Simulation summary

Task: estimate the transition-state theory on r2SCAN+rVV10 result for the reaction N-H* + SiH(NMe2)3 → N-SiH(NMe2)2* + HNMe2 (first ligand exchange) on SiO<sub>2</sub>(101) (α-cristobalite, 4.9 NH<sub>2</sub>/nm²) (1.63 nm² cell) (remark: this method missed its lab check on barriers; the surface is metastable, as it has a lower form).
Answer: log10(k/s⁻¹) from the adsorbed state at 100 °C -7.8, log10(k/s⁻¹) from the adsorbed state at 200 °C -3.6, log10(k/s⁻¹) from the adsorbed state at 300 °C -0.9 and log10(k/s⁻¹) from the adsorbed state at 400 °C 1.0

Q: What does transition-state theory on rev-vdW-DF2//r2SCAN+rVV10 give for the reaction Si2H5* → SiH2* + SiH3* (decomposition of an adsorbed fragment; the group's SiH3 moves to a surface Si atom that is three or more bonds from its site, and its Si atom bonds to a surface Si atom that is two bonds from its site) at the two atoms of one dimer (Si-Si2H5 and Si-H) on otherwise clean Si(001)-2×1 (2.36 nm² cell) (remark: r2SCAN+rVV10 missed its lab check on barriers; a state with two lone dangling bonds may have a lower, spin-polarized form; other bonds change too; the reference surface relaxed to a lower form)?
A: The log k (base 10, s⁻¹), 400 °C is 2.6, the log k (base 10, s⁻¹), 600 °C is 4.9, the log k (base 10, s⁻¹), 800 °C is 6.3 and the log k (base 10, s⁻¹), 1000 °C is 7.3.

Task: estimate the transition-state theory on HSE06-D3(BJ)//r2SCAN+rVV10 with a ωB97M-V cluster correction result for the etch step (*Ge)(*Si)(*SiH)GeF + HF(g) + H2O(g) → (*Ge)(*SiH)GeF2 + *SiH + H2O(g) (HF breaking the Ge-Si back bond, with H2O as the proton's relay) on H-terminated Si<sub>0.5</sub>Ge<sub>0.5</sub>(100)-(2×1) with one H per dimer atom (at the Ge that starts bonded to F at 1.77, Si at 2.40, Si at 2.47 and Ge at 2.44 Å, whose 2.40 Å bond breaks, 1.22 nm² cell) (remark: r2SCAN+rVV10 missed its lab check on barriers; one random arrangement of the alloy).
Answer: log10(k/s⁻¹) for barrier crossing from the adsorbed state at 25 °C -20.8, log10(k/s⁻¹) for barrier crossing from the adsorbed state at 250 °C -7.0 and log10(k/s⁻¹) for barrier crossing from the adsorbed state at 600 °C 0.3

Q: What does transition-state theory on HSE06-D3(BJ)//r2SCAN+rVV10 give for the reaction N-H* + SiMe(OMe)3 → N-SiMe(OMe)2* + MeOH (first ligand exchange) on β-Si<sub>3</sub>N<sub>4</sub>(0001) functionalized with 6.0 NH<sub>2</sub> and 6.0 NH per square nanometer (1.50 nm² cell) (remark: r2SCAN+rVV10 missed its lab check on barriers; a higher saddle may lie on the way)?
A: The log10(k/s⁻¹) from the adsorbed state at 100 °C is -2.6, the log10(k/s⁻¹) from the adsorbed state at 200 °C is 0.4, the log10(k/s⁻¹) from the adsorbed state at 300 °C is 2.3 and the log10(k/s⁻¹) from the adsorbed state at 400 °C is 3.7.